Calculated properties

r²SCAN predicts that decohesion at a (001) layer of interstitial boron atoms in MoSi₂ [I4/mmm, tetragonal] (C11b structure with 2.44 B atoms per nm² (equivalently 1 per 4 2D primitive cells), neutral cell, separation between planes 1.33 Å apart, both faces terminated by Si, relaxed fracture surface with B on it) has a work function (of the face with B) of 4.67 eV.
ωB97M-V//r2SCAN+rVV10 with a CCSD(T) cluster correction gives the reaction O-AlEt2* + OH → O-AlEt(OH)* + Et (ligand's substitution by a radical; following O-H* + AlEt3 → O-AlEt2* + C2H6; the grafted Al is bonded to one O and one OH of the surface) on α-cristobalite SiO₂(101) surface with a single-silanol density of 4.9 nm⁻² (1.63 nm² simulation cell) (remark: not checked against measurements; the surface has already gained unpaired spins) an adsorption energy before reaction (negative if bound) of -2.46 eV.
r²SCAN predicts that He interstitial at the 90° Shockley partial dislocation in C [Fd3̄m, cubic] (Burgers vector 1/6⟨112⟩, line along ⟨110⟩, glide plane (111), core structure: glide set, with the double-period reconstruction, one defect per 10.1 Å of line) has a distance from He to its nearest atom (at the core, charge 0) of 1.76 Å, a Löwdin charge of He (at the core, charge 0) of 0.09 e, a distance of its best site from the core's centre (charge 0) of 1.1 Å and an excess Voronoi volume of its best site in the clean core (charge 0) of 5.6 %.
a mean-field microkinetic model on r2SCAN+rVV10//rev-vdW-DF2 (worse than guessing on published processes) gives thermal ALD of CoSi2 on Si-terminated CoSi2(111) from Co(CH2CHCH2)(CO)3, then SiH4, then H2 (doses: 10 Pa for 2 s then 100 Pa for 10 s then 100 Pa for 10 s, with 5 s purges) (remark: this model missed its lab check; growth from the precursor alone may be false; the model has no sink for the precursor's carbon, so any that stays limits growth; unlimited, CVD-like growth from an endless supply of gas, with solid C favoured) a net Co growth per cycle (300 °C) of 5.5 atoms/nm², a net Si growth per cycle (300 °C) of 11 atoms/nm², a net Co growth per cycle (400 °C) of 12 atoms/nm² and a net Si growth per cycle (400 °C) of 24 atoms/nm².
r2SCAN on HSE06 geometries predicts that Sc_{Al}–Si_{Al} in 2H-AlN (charge 0, spin 1/2, about C1 symmetry, nucleus: Al with 4 N at 1.90 to 1.94 Å, 2.94 Å from the atom with the most spin) (remark: the isotropic part lacks core polarization) has an isotropic ²⁷Al hyperfine coupling a of 42.4 MHz and an axial ²⁷Al hyperfine coupling b (A∥ = a + 2b) of 11.4 MHz.
ωB97M-V/SMD//B3LYP-D4 gives the aqueous cleavage of the Si-Si bond of Si(SiH3)3-SiH3 (a cluster model of silicon) by OH⁻ (3 further explicit waters, etchant at 1 mol/L, associative path) (remark: this method missed its lab check) a gas-phase electronic part of the Gibbs energy barrier at 25 °C of -65.7 kJ/mol, a continuum solvation part of the Gibbs energy barrier at 25 °C of 72.0 kJ/mol, a zero-point part of the Gibbs energy barrier at 25 °C of -2.2 kJ/mol, a thermal enthalpy part of the Gibbs energy barrier at 25 °C of -0.5 kJ/mol and an entropic (-TΔS) part of the Gibbs energy barrier at 25 °C of 54.2 kJ/mol.
r²SCAN gives an In atom (bonded to 6 O; 3.69 Å from the defect) at an O vacancy holding two H (charge 0; as two H on metals; the missing O was bonded to 2 In and 1 Ga; nearest metals In at 1.8 Å, Ga at 2.0 Å, In at 2.9 Å, Zn at 3.1 Å and In at 3.3 Å) in amorphous InGaZnO_x (In/Ga/Zn molar ratio 3/1/1) (remark: such values missed their lab check, which had only other elements; a learned potential made the glass; includes a lasting rearrangement of the glass) a quadrupole coupling C_Q of ¹¹⁵In of 248 MHz and a field-gradient asymmetry η of 0.63.
PBEsol ΔSCF on r2SCAN+rVV10 geometries gives a surface Pt atom (bonded to 9 Pt, and to C of the adsorbate; 0.2 Å above the adsorbate-free surface's top heavy atom; one of 2 alike) beside reacted AlMe3 (split into CH3Al (on Pt) and 2 × CH3 (on Pt)) on pristine Pt(111) (0.94 nm⁻² coverage) (remark: its lab check passed, but had no case like this; other products may be lower) a core-level Pt 4f7/2 binding energy (from the Fermi level, calibrated to one measured line) of 71.41 eV and a core-level Pt 4f7/2 binding-energy shift (relative to the substrate's own line) of 0.35 eV.